Simulation summary

r2SCAN run on Cs2Tl3Sb in C2/c finished: modulus of the antimony nuclear quadrupole coupling e²Qq/h = 211 MHz, maximum antimony nuclear quadrupole resonance (NQR) frequency = 57.6 MHz
r2SCAN run on Ca4PdCu in C2/c finished: modulus of the copper nuclear quadrupole coupling e²Qq/h = 10.5 MHz, maximum copper nuclear quadrupole resonance (NQR) frequency = 5.29 MHz